{"compound": "cadmium metastannate (CdSnO3)", "space_group": "P21/m", "system": "-2.25% uniaxial strain along [010]", "method": "GGA-PBEsol", "lowest zone-center optical phonon frequency (negative if imaginary) [cm-1]": 51.65}
{"compound": "Fe5Al4Si", "space_group": "P4/mmm", "system": "+1.5% biaxial strain in the (110) plane", "method": "GGA-PBEsol", "lowest zone-center optical phonon frequency (negative if imaginary) [cm-1]": 104.5}
{"compound": "Zr3TiN2", "space_group": "Amm2", "method": "GGA-PBEsol", "lowest zone-center optical phonon frequency (negative if imaginary) [cm-1]": 60.55, "electron-phonon coupling constant λ": 0.380, "conduction-electron mean free path at 300 K [nm]": 5.555}
{"compound": "Ga3V2", "space_group": "C2/m", "method": "HSE12", "lowest zone-center optical phonon frequency (negative if imaginary) [cm-1]": 122.8}
{"compound": "ZnHfN2", "space_group": "I-42d", "method": "PET-OMat-S (machine-learned potential)", "lowest zone-center optical phonon frequency (negative if imaginary) [cm-1]": 128.7, "average κL at 300 K [W/(m·K)]": 17.23, "lattice contribution to the thermal conductivity normal to the c axis at 300 K [W/(m·K)]": 16.46, "κph ∥ c at 300 K [W/(m·K)]": 18.76, "orientation-averaged phonon thermal conductivity at 300 K for isotopically pure material [W/(m·K)]": 18.05}
{"compound": "beta-GaS", "space_group": "P63/mmc", "method": "LDA", "lowest zone-center optical phonon frequency (negative if imaginary) [cm-1]": 25.40}
{"compound": "In4AlSb3P2", "space_group": "Cm", "system": "+0.5% biaxial strain in the (001) plane", "method": "r²SCAN", "lowest zone-center optical phonon frequency (negative if imaginary) [cm-1]": 41.13}
{"compound": "CaCs2H2F2", "space_group": "I4/mmm", "system": "at 1 GPa", "method": "optB88-vdW", "lowest zone-center optical phonon frequency (negative if imaginary) [cm-1]": 56.05}
{"compound": "ScZrV2Sb2", "space_group": "I4mm", "method": "r²SCAN", "lowest zone-center optical phonon frequency (negative if imaginary) [cm-1]": 101.2}
{"compound": "SrBaLi2As2", "space_group": "P-3m1", "method": "N12", "lowest zone-center optical phonon frequency (negative if imaginary) [cm-1]": 68.53}
{"compound": "InCu5", "space_group": "C2/m", "method": "r²SCAN", "lowest zone-center optical phonon frequency (negative if imaginary) [cm-1]": 75.78}
{"compound": "Ga4YBN6", "space_group": "P3m1", "method": "GGA-PBEsol", "lowest zone-center optical phonon frequency (negative if imaginary) [cm-1]": -202.7, "mean electronic dielectric constant ε∞": 6.552, "mean long-wavelength refractive index": 2.560, "refractive index difference ne − no": -0.130}
{"compound": "calcium hexafluoroplumbate (CaPbF6)", "space_group": "Fm-3m", "system": "at 6 GPa", "method": "r²SCAN", "lowest zone-center optical phonon frequency (negative if imaginary) [cm-1]": -97.21, "mean electronic dielectric constant ε∞": 2.005, "mean long-wavelength refractive index": 1.416, "refractive index difference ne − no": 0.000}
{"compound": "Mn2AlB2 MAB phase", "space_group": "Cmmm", "system": "-1% uniaxial strain along [100]", "method": "r²SCAN", "lowest zone-center optical phonon frequency (negative if imaginary) [cm-1]": 213.6}
{"compound": "WTi4C4", "space_group": "I4/m", "method": "r²SCAN", "lowest zone-center optical phonon frequency (negative if imaginary) [cm-1]": 159.1}
{"compound": "AuCs2F", "space_group": "R-3m", "method": "SevenNet-l3i5 (machine-learned potential)", "lowest zone-center optical phonon frequency (negative if imaginary) [cm-1]": -30.63}
{"compound": "GaFrO2", "space_group": "I-42d", "system": "-2.4% biaxial strain in the (001) plane", "method": "r²SCAN+D3(BJ)-ATM", "lowest zone-center optical phonon frequency (negative if imaginary) [cm-1]": 25.90, "mean electronic dielectric constant ε∞": 3.533, "mean long-wavelength refractive index": 1.880, "refractive index difference ne − no": -0.002}
{"compound": "SnVZr", "space_group": "P4/nmm", "method": "LDA", "lowest zone-center optical phonon frequency (negative if imaginary) [cm-1]": 79.67}
{"compound": "Bi2Ba2O5", "space_group": "Ima2", "method": "GGA-PBEsol", "lowest zone-center optical phonon frequency (negative if imaginary) [cm-1]": -62.23}
{"compound": "Ir2TaMg", "space_group": "P4/mmm", "method": "GGA-PBEsol", "lowest zone-center optical phonon frequency (negative if imaginary) [cm-1]": 88.87}
{"compound": "La2Cu3Ge", "space_group": "Pmm2", "method": "PET-MAD-S 1.6 (machine-learned potential)", "lowest zone-center optical phonon frequency (negative if imaginary) [cm-1]": 66.88}
{"compound": "Ca4Cu4SbAs3", "space_group": "I4mm", "system": "at 5 GPa", "method": "r²SCAN", "lowest zone-center optical phonon frequency (negative if imaginary) [cm-1]": 71.53}
{"compound": "NiSrSeO6", "space_group": "P312", "method": "LDA", "lowest zone-center optical phonon frequency (negative if imaginary) [cm-1]": 132.1}
{"compound": "Ga2Ir2Gd", "space_group": "I4/mmm", "system": "+1% uniaxial strain along [001]", "method": "PET-OMat-S (machine-learned potential)", "lowest zone-center optical phonon frequency (negative if imaginary) [cm-1]": 65.03}